ωB97X-D3(BJ) gives the gas-phase abstraction pathway from Ti(CH3)Cl3 + NH2 to Ti(CH2)Cl3 + NH3 an activation entropy at 298 K and 1 bar (from separated reactants, doublet path) of -125.7 J/(mol K) and a zero-point contribution to the activation enthalpy (from separated reactants, doublet path) of -1.6 kJ/mol.